Computed values

When CuIrZnZr [I-4m2, tetragonal] is calculated with PET-OMat-S (machine-learned potential), the formation enthalpy is -0.41 eV/atom.
When CdCu2GeSe2Te2 [Fmm2, orthorhombic] is calculated with DFT-HSE06, the formation enthalpy is -0.37 eV/atom.
We ran r2SCAN+D4 on ZnBe4S2Se3 [Imm2] (remark: doubtful: it includes the strain energy of another functional's geometry) and found that its formation enthalpy is -1.03 eV/atom.
We ran DFT (LDA) on HfSn2O6 [Cm] (remark: doubtful: it includes the strain energy of another functional's geometry) and found that its formation enthalpy is -2.63 eV/atom.
When ZrSnTe4 [P2/m] is calculated with DFT (LDA), the formation enthalpy is -0.45 eV/atom.
When ClPSe [P3m1, trigonal] is calculated with MS0 (remark: doubtful: it includes the strain energy of another functional's geometry), the formation enthalpy is -0.05 eV/atom.
When NbZn3Pt4 [I4/mmm] is calculated with DFT-HSE06, the formation enthalpy is -0.58 eV/atom.
When BaBrCa2I5 [Cm, monoclinic] is calculated with PET-MAD-S 1.6 (machine-learned potential), the formation enthalpy is -2.14 eV/atom.
When lithium strontium orthosilicate (Li2SrSiO4) [I-42m, tetragonal] is calculated with DFT-r2SCAN, the formation enthalpy is -2.89 eV/atom.
When Cu2GeMgTe4 [I-4, tetragonal] is calculated with DFT-HSE06, the formation enthalpy is -0.39 eV/atom.
We ran r2SCAN+D3(BJ) on Cu2SnCl6 [R-3] and found that its formation enthalpy is -0.93 eV/atom.
We ran MS0 on BiIn4P2Sb [P-4m2, tetragonal] and found that its formation enthalpy is -0.09 eV/atom.